Calculated properties

Task: estimate the r2SCAN+rVV10 result for monoclinic AsTe3 (space group C2/m) (no spin).
Answer: density 6.39 g/cm³ and cohesive energy 2.59 eV/atom